hexagonal MnFe6Ge6 (space group P6/mmm, no. 191)
functional: r2SCAN
calculated band gap: 0.00 eV

Gd3H2C3O11 (space group P3)
functional: PBEsol, at the ground state's structure
estimated depth of Ce³⁺'s 5d level below the conduction band: 0.79 eV

tetragonal Ag2TaNiSe4(100) slab (space group P-42m, no. 111), slab: large
functional: RPBE
remark: relaxed again to a volume 9% larger than its try's
adsorption energy of CO by RPBE: -0.75 eV

tetragonal BaSr3Ga2Nb2O12 (space group P42/mcm, no. 132)
functional: r2SCAN
calculated band gap: 3.79 eV

GeSi7C8 (space group P3m1)
functional: r²SCAN+rVV10
shear modulus: 196 GPa
Young's modulus: 456 GPa

6H-carborundum(11-20) slab (space group P63mc, no. 186)
functional: HSE06, as a correction to r²SCAN+rVV10
ionisation energy by HSE06: 6.49 eV
electron affinity by HSE06: 3.57 eV
experimental value: SiC (6H, P63mc): electron affinity = 3.8 eV; SiC (cubic, F-43m): ionisation energy = 7 eV (photoemission threshold)

cubic Li3VSe4 (space group P-43m, no. 215)
functional: r²SCAN+rVV10
density: 2.86 g/cm³
energy above competing phases: 59 meV/atom
cohesive energy: 3.64 eV/atom

orthorhombic Cs2Ba2TiNb2O10 (space group Amm2, no. 38)
functional: r2SCAN
shear modulus: 33 GPa
Young's modulus: 83 GPa

cubic Rh2FeAl(111) slab (space group Fm-3m, no. 225)
functional: r2SCAN
work function: 4.08 eV

kotulskite (PdTe) (space group P63/mmc), (10-11) surface
functional: r2SCAN
work function: 4.82 eV

Ru3O3F8 (space group C2/c)
functional: r2SCAN
energy of formation: -1.63 eV/atom

tetragonal nickel digermanide (NiGe2) (space group P4/mbm, no. 127), (111) facet, no spin
functional: r2SCAN
work function: 4.74 eV